Si₁₈.₈Al₁₇.₄O₆₃.₈ glass; r²SCAN+rVV10 (remark: a learned potential made the glass); mean Born charge (Al): 2.69 e; mean Born charge (O): -1.67 e; mean Born charge (Si): 3.17 e
Si₂₇.₈B₇.₉Al₅.₈O₂₃.₄N₃₅.₁ glass; r²SCAN+rVV10 (remark: a learned potential made the glass); mean Born charge (Al): 2.80 e; mean Born charge (B): 2.00 e; mean Born charge (N): -2.20 e; mean Born charge (O): -1.87 e; mean Born charge (Si): 3.20 e
Zr₂₂.₁La₁₃.₅O₆₄.₄ glass; r²SCAN+rVV10 (remark: a learned potential made the glass); mean Born charge (La): 4.23 e; mean Born charge (O): -2.58 e; mean Born charge (Zr): 4.95 e
Hf₂₆.₄Al₇.₁Zr₃.₇O₄₆.₄N₁₆.₃ glass; r²SCAN+rVV10 (remark: a learned potential made the glass); mean Born charge (Al): 2.93 e; mean Born charge (Hf): 4.86 e; mean Born charge (N): -3.09 e; mean Born charge (O): -2.52 e; mean Born charge (Zr): 4.99 e
melt-quenched amorphous Si$_{0.72}$B$_{0.28}$O$_{0.726}$N$_{0.756}$; r²SCAN+rVV10 (remark: a learned potential made the glass); mean Born charge (B): 2.14 e; mean Born charge (N): -2.13 e; mean Born charge (O): -1.83 e; mean Born charge (Si): 3.28 e
Si₁₈.₂K₉.₁P₉.₁O₆₃.₆ glass; r²SCAN+rVV10 (remark: a learned potential made the glass); mean Born charge (K): 1.19 e; mean Born charge (O): -1.52 e; mean Born charge (P): 3.20 e; mean Born charge (Si): 3.14 e
amorphous La53Al41Zr6 oxide; r²SCAN+rVV10 (remark: a learned potential made the glass); mean Born charge (Al): 2.68 e; mean Born charge (La): 4.04 e; mean Born charge (O): -2.29 e; mean Born charge (Zr): 4.71 e
Ta₂₀.₉Hf₅.₁Ti₃.₉O₇₀.₁ glass; r²SCAN+rVV10 (remark: a learned potential made the glass); mean Born charge (Hf): 5.41 e; mean Born charge (O): -2.49 e; mean Born charge (Ta): 6.09 e; mean Born charge (Ti): 4.78 e
Zr₁₈.₅Al₁₃.₄La₄.₄O₆₃.₇ glass; r²SCAN+rVV10 (remark: a learned potential made the glass); mean Born charge (Al): 2.91 e; mean Born charge (La): 4.17 e; mean Born charge (O): -2.33 e; mean Born charge (Zr): 4.91 e
Si₂₆.₁B₈.₇O₆₅.₂ glass; r²SCAN+rVV10 (remark: a learned potential made the glass; the cells have voids); mean Born charge (B): 2.24 e; mean Born charge (O): -1.59 e; mean Born charge (Si): 3.22 e
Hf₂₆.₉Al₆.₇Si₅.₉O₃₀.₃N₃₀.₃ glass; r²SCAN+rVV10 (remark: a learned potential made the glass); mean Born charge (Al): 2.87 e; mean Born charge (Hf): 4.71 e; mean Born charge (N): -3.01 e; mean Born charge (O): -2.50 e; mean Born charge (Si): 3.41 e
amorphous Ta52Sc26Hf17Si5 oxide; r²SCAN+rVV10 (remark: a learned potential made the glass); mean Born charge (Hf): 5.18 e; mean Born charge (O): -2.44 e; mean Born charge (Sc): 3.99 e; mean Born charge (Si): 3.76 e; mean Born charge (Ta): 5.94 e
B₁₈.₅P₉.₁Si₇.₃O₆₅.₁ glass; r²SCAN+rVV10 (remark: a learned potential made the glass); mean Born charge (B): 2.38 e; mean Born charge (O): -1.55 e; mean Born charge (P): 3.47 e; mean Born charge (Si): 3.39 e
Al₂₀.₉Y₉.₃Si₆.₆B₁.₉O₆₁.₃ glass; r²SCAN+rVV10 (remark: a learned potential made the glass); mean Born charge (Al): 2.76 e; mean Born charge (B): 2.26 e; mean Born charge (O): -1.90 e; mean Born charge (Si): 3.14 e; mean Born charge (Y): 3.64 e
germanium-antimony-selenium glass (21 at.% Ge, 25 at.% Sb and 54 at.% Se); r²SCAN+rVV10 (remark: a learned potential made the glass); mean Born charge (Ge): 2.29 e; mean Born charge (Sb): 2.24 e; mean Born charge (Se): -1.91 e
amorphous Ge22Sb10Se39Te29; r²SCAN+rVV10 (remark: a learned potential made the glass); mean Born charge (Ge): 2.41 e; mean Born charge (Sb): 2.87 e; mean Born charge (Se): -1.55 e; mean Born charge (Te): -0.70 e
Zr₁₀.₅Ti₁₀.₁Sr₈.₃Si₇.₂O₆₃.₉ glass; r²SCAN+rVV10 (remark: a learned potential made the glass); mean Born charge (O): -2.23 e; mean Born charge (Si): 3.51 e; mean Born charge (Sr): 2.62 e; mean Born charge (Ti): 4.39 e; mean Born charge (Zr): 4.89 e
Pb₁₉.₇Ga₁₇.₁Te₆O₅₇.₃ glass; r²SCAN+rVV10 (remark: a learned potential made the glass); mean Born charge (Ga): 2.91 e; mean Born charge (O): -2.21 e; mean Born charge (Pb): 2.85 e; mean Born charge (Te): 3.59 e
Ti₂₀.₆Ta₇.₉La₄.₃O₆₇.₃ glass; r²SCAN+rVV10 (remark: a learned potential made the glass); mean Born charge (La): 4.64 e; mean Born charge (O): -2.57 e; mean Born charge (Ta): 6.13 e; mean Born charge (Ti): 5.06 e
Si₃₁Mg₃.₄O₆₅.₅ glass; r²SCAN+rVV10 (remark: a learned potential made the glass); mean Born charge (Mg): 1.97 e; mean Born charge (O): -1.63 e; mean Born charge (Si): 3.22 e
Zn₁₆.₇Sn₁₃Ga₁₁O₅₉.₃ glass; r²SCAN+rVV10 (remark: a learned potential made the glass); mean Born charge (Ga): 2.97 e; mean Born charge (O): -2.02 e; mean Born charge (Sn): 3.90 e; mean Born charge (Zn): 2.17 e
In₁₉.₂Zn₁₀.₄Zr₁₀.₄O₆₀ glass; r²SCAN+rVV10 (remark: a learned potential made the glass); mean Born charge (In): 3.28 e; mean Born charge (O): -2.29 e; mean Born charge (Zn): 2.16 e; mean Born charge (Zr): 4.95 e
amorphous Sb21Ge10Te59Se10; r²SCAN+rVV10 (remark: a learned potential made the glass); mean Born charge (Ge): 2.39 e; mean Born charge (Sb): 3.75 e; mean Born charge (Se): -2.38 e; mean Born charge (Te): -1.33 e
In₂₄Al₁₆O₆₀ glass; r²SCAN+rVV10 (remark: a learned potential made the glass); mean Born charge (Al): 2.77 e; mean Born charge (In): 3.20 e; mean Born charge (O): -2.02 e
silicon-arsenic-tellurium glass (25 at.% Si, 32 at.% As and 43 at.% Te); r²SCAN+rVV10 (remark: a learned potential made the glass); mean Born charge (As): -0.05 e; mean Born charge (Si): 1.72 e; mean Born charge (Te): -0.91 e
silicon-tellurium-selenium glass (40 at.% Si, 8 at.% Te and 52 at.% Se); r²SCAN+rVV10 (remark: a learned potential made the glass); mean Born charge (Se): -1.23 e; mean Born charge (Si): 1.76 e; mean Born charge (Te): -0.81 e
Si₁₅.₆Al₁₄.₈B₈.₆O₅₀.₇N₁₀.₄ glass; r²SCAN+rVV10 (remark: a learned potential made the glass); mean Born charge (Al): 2.75 e; mean Born charge (B): 2.10 e; mean Born charge (N): -2.01 e; mean Born charge (O): -1.73 e; mean Born charge (Si): 3.17 e
Al₃₀.₈Ge₇.₇O₆₁.₅ glass; r²SCAN+rVV10 (remark: a learned potential made the glass); mean Born charge (Al): 2.83 e; mean Born charge (Ge): 3.35 e; mean Born charge (O): -1.83 e
Ta₂₁.₆Al₈.₂Ga₁.₆O₆₈.₇ glass; r²SCAN+rVV10 (remark: a learned potential made the glass); mean Born charge (Al): 3.20 e; mean Born charge (Ga): 3.31 e; mean Born charge (O): -2.29 e; mean Born charge (Ta): 5.85 e
germanium-arsenic-selenium glass (13 at.% Ge, 15 at.% As and 72 at.% Se); r²SCAN+rVV10 (remark: a learned potential made the glass); mean Born charge (As): 1.71 e; mean Born charge (Ge): 2.42 e; mean Born charge (Se): -0.79 e
Zn₁₈.₇Ge₉.₃W₇.₅Al₁.₉O₆₂.₆ glass; r²SCAN+rVV10 (remark: a learned potential made the glass); mean Born charge (Al): 3.09 e; mean Born charge (Ge): 3.39 e; mean Born charge (O): -1.83 e; mean Born charge (W): 4.81 e; mean Born charge (Zn): 2.24 e
amorphous Si43N29H28 at 2.331 g/cm³; r²SCAN+rVV10 (remark: a learned potential made the glass); mean Born charge (H): -0.40 e; mean Born charge (N): -2.70 e; mean Born charge (Si): 2.06 e